LuScS2Br2, sheet
functional: BEEF-vdW
remark: doubtful
IP: 7.07 eV

Cu3AuAg6 (space group C2)
functional: r2SCAN
mean atomic volume: 15.7 Å³ per atom

orthorhombic CsKMg2SbAs (space group Imm2)
functional: r2SCAN
average electron effective mass: 0.18 mₑ

tetragonal W2Pt6CuAg3 (space group I4mm)
functional: LDA
remark: doubtful: it includes the strain energy of another functional's geometry
formation energy from the elements: -0.12 eV/atom

cubic Rb2ReI6 (space group Fm-3m)
functional: HSE06
remark: not the ground state
magnetic moment per atom: 0.33 μB/atom

monoclinic FeSeO (space group P21/c), (010) slab, 10.3 Å thick
functional: r2SCAN
remark: doubtful: it includes the strain energy of another functional's geometry
surface energy γ: 0.15 J/m²

Ga3TeSeS (space group Cm), sheet, 1 layer
functional: HISS+SOC
average electron effective mass: 0.24 mₑ

pyrite-type PbO2 (space group Pa-3), Ag substituting for Pb, 1 in 8
functional: HSE06
remark: doubtful: it includes the strain energy of another functional's geometry
energy of substitution: 5.20 eV

orthorhombic Mg5ZnGa6 (space group Immm)
functional: PBEsol
formation energy from the elements: -0.11 eV/atom

monoclinic TiMnO4 (space group P21/c), neutral oxygen vacancy (next to 1 Mn and 2 Ti), 36-atom cell, μ_i = μ_i(pure element)
functional: r2SCAN+rVV10
remark: doubtful: it includes the strain energy of another functional's geometry
formation energy: 3.88 eV

rhombohedral calcium nitride bromide (Ca2NBr) (space group R-3m), (11-20) slab, 5.5 Å thick
functional: rSCAN
theoretical band gap: 0.80 eV

monoclinic Sc4SbBi3 (space group P2/c), (010) slab, 8.3 Å thick
functional: PET-MAD-S 1.6 (machine-learned potential)
surface energy γ: 0.97 J/m²